Computed values

Compound, Symmetry, System, Theory, Remark, Result
Zr3GeO8, I-42m, "Re_Ge, 1 in every 4 substituted", optB86b-vdW, "doubtful: differences from other cells or methods may come from unequal k-meshes, smearings or other settings", largest local magnetic moment (spin contribution) 0.758 μB
Sr2Ru3O8 (strontium ruthenium oxide), C2/m, -, MACE-MPA-0 (machine-learned potential), -, ΔHf -1.7 eV atom⁻¹